DFT results

PET-MAD-S 1.6 (machine-learned potential) run on La2Os4GaCu3C2 (I4mm) finished: elastic Debye temperature = 319.7 K
rigid-ion Morse (force field) run on Zr3GeO8 (P-43m) finished: elastic Debye temperature = 580.6 K
r²SCAN run on Ag2Al2SeS3 (C2) finished: elastic Debye temperature = 257.7 K
r²SCAN run on GaAlSSe2 (Cc) finished: elastic Debye temperature = 279.6 K
GGA-PBEsol run on La2Zn3Ga2 (C2/m) finished: elastic Debye temperature = 252.4 K
r²SCAN run on Cs6GaBAs4 (C2) finished: elastic Debye temperature = 99.08 K
r²SCAN run on CdSnTe2 (P4/mmm) finished: elastic Debye temperature = 203.2 K
GGA-PBEsol run on PbAl2ZrO6 (P-3m1) finished: elastic Debye temperature = 451.5 K
GGA-PBEsol run on InAu2SbBi2 (Cm) finished: elastic Debye temperature = 106.9 K
MACE-MPA-0 (machine-learned potential) run on Sn2HgO2Cl2 (C2/m) finished: elastic Debye temperature = 141.2 K
PET-MAD-S 1.6 (machine-learned potential) run on Mo3PtSeS3Te4 (R3m) finished: elastic Debye temperature = 245.7 K
GGA-PBEsol run on Ag5Cu4 (Fmm2) finished: elastic Debye temperature = 266.8 K
GGA-PBEsol run on Pd2AgGa (P4/mmm) finished: elastic Debye temperature = 293.9 K
PET-OMat-S (machine-learned potential) run on Cu3HgCo4S8 (R-3m) finished: elastic Debye temperature = 307.5 K
GGA-PBEsol run on ScNiLiAl (Imm2) finished: elastic Debye temperature = 494.2 K
GGA-PBEsol run on SrNiCuSi (R3m) finished: elastic Debye temperature = 330.4 K
PET-OMat-S+D3(BJ) (machine-learned potential) run on In3Al2P2As3 (Imm2) finished: elastic Debye temperature = 303.3 K
GGA-PBEsol run on In5S7 (C2/m) finished: elastic Debye temperature = 232.5 K
GGA-PBEsol run on SrPd2Sb (Pnma) finished: elastic Debye temperature = 225.3 K
GGA-PBEsol run on Sb2ScAlO6 (R3m) finished: elastic Debye temperature = 390.4 K
GGA-PBEsol run on Hf2InB2 (Cmmm) finished: elastic Debye temperature = 375.5 K
HISS run on Sc4CSe3 (Cmmm) finished: elastic Debye temperature = 478.8 K
PET-OMat-S (machine-learned potential) run on Ge4Si9C (Cm) finished: elastic Debye temperature = 504.3 K
GGA-PBEsol run on Ca3Mg2Ga (Cmmm) finished: elastic Debye temperature = 279.0 K
PET-OMAD-S (machine-learned potential) run on HfTi5Rh8In2 (P2/m) finished: elastic Debye temperature = 328.1 K
GGA-PBEsol run on GaAlNP (Pmc21) finished: elastic Debye temperature = 550.3 K
HSE run on MgHgZn2Te2Se2 (P1) finished: elastic Debye temperature = 206.7 K
HSE run on MgCu2SiS2TeSe (Cm) finished: elastic Debye temperature = 294.4 K
GGA-PBEsol run on HfGeO4 (P-421m) finished: elastic Debye temperature = 563.8 K
r²SCAN run on Yb4H4Br3Cl (I4mm) finished: elastic Debye temperature = 198.1 K
GGA-PBEsol run on RbSr2BiO5 (Immm) finished: elastic Debye temperature = 347.1 K
r²SCAN run on BaSr3Pt4Te4 (C2/m) finished: elastic Debye temperature = 195.7 K